orthorhombic Ni3Ge2 in Pmmn, No. 59 was studied in r²SCAN, where its net magnetization equals 0.00 μ_B/atom. Within Meep, on r2SCAN with the gap of HSE06, In3GaSe4 in P3m1 is found to have a polarization extinction ratio (PER) of the wire grid at 248 nm of 37.5 dB and a WGP transmittance at 248 nm of 43 %.